r2SCAN meta-GGA predicts that Ba2MgUO6 (Fm-3m) has a net magnetization of 0.00 μB/atom.